Calculated properties

With HSE06, we obtain for the Ga_Zr–Nb_Zr center in baddeleyite (zirconium dioxide) (remark: the host may rearrange around Ga_Zr–Nb_Zr(+2)) a charge-state transition level (+/2+) referenced to the VBM of 0.37 eV and a charge-state transition level (+/2+) under the CBM of 4.84 eV. Calculations on Zn_Ga in tetragonal MgGa₂SnAs₄ (I4̄2m) with r2SCAN+rVV10 with HSE06 band edges yield a charge-state transition level (−/0) referenced to the VBM of 0.03 eV and a charge-state transition level (−/0) under the CBM of 1.14 eV. With HSE06, we obtain for Mn_Zn in cubic Zn₄B₆O₁₃ (I4̄3m) a charge-state transition level (0/+) referenced to the VBM of 1.16 eV and a charge-state transition level (0/+) under the CBM of 4.32 eV. With r²SCAN, we obtain for the P_Si–Ti_Si center in 4H-silicon carbide a charge-state transition level (0/+) referenced to the VBM of 2.20 eV. Calculations on Si_Ga in monoclinic ordered AgGaSe₀.₅S₁.₅ (C2) with HSE06 yield a charge-state transition level (0/+) referenced to the VBM of 2.00 eV and a charge-state transition level (0/+) under the CBM of 0.03 eV. Calculations on V_O in trigonal FrSc(SeO₄)₂ (P3̄) (site 2d at 1/3 2/3 0.13) with HSE06 (remark: further charges may be stable) yield a charge-state transition level (+/2+) referenced to the VBM of 0.87 eV, a charge-state transition level (+/2+) under the CBM of 5.35 eV, a charge-state transition level (0/+) referenced to the VBM of 1.39 eV and a charge-state transition level (0/+) under the CBM of 4.82 eV. Calculations on Pt_Ba in cubic Ba₂PtZrO₆ (Fm3̄m) with DD-RSH-CAM (remark: further charges may be stable) yield a charge-state transition level (+/2+) referenced to the VBM of 0.64 eV, a charge-state transition level (+/2+) under the CBM of 3.65 eV, a charge-state transition level (0/+) referenced to the VBM of 0.96 eV and a charge-state transition level (0/+) under the CBM of 3.34 eV. Calculations on Tiᵢ in triclinic ordered Hf₀.₅Ti₀.₅O₂ (P1̄) with HSE06 (remark: further charges may be stable) yield a charge-state transition level (0/+) referenced to the VBM of 4.71 eV and a charge-state transition level (0/+) under the CBM of 0.24 eV.